At the r2SCAN+U level, Gd2 Na1 O6 W1 (C2/m) shows a valence-band separation Ev1 − Ev2 within the VBM spin channel of 2.05 eV.